rock-salt YSe (Fm-3m) | r²SCAN | magnetic moment 0.00 Bohr magnetons per atom